Formula & Space group & System & Functional & Formation enthalpy [eV per atom] \\
\hline
chalcopyrite-type BeSiP$_{2}$ & - & - & r2SCAN+rVV10 & -0.45 \\
TiGe & P2$_{1}$3 & spin-paired calculation & DFT-r2SCAN & -0.46 \\
Nb$_{2}$Zr$_{2}$C$_{3}$ & R$\bar{3}$m & - & DFT-r2SCAN & -0.82 \\
GaInTl$_{2}$Te$_{4}$ & I$\bar{4}$2m & - & r2SCAN+rVV10 & -0.46 \\